Simulation summary

1. LaO<sub>6</sub>SbZr (space group P312, #149), temperature: 1300, phases: crystal: r2SCAN volume of the crystal at 1300 K from ab initio molecular dynamics 14.81 Å³ per atom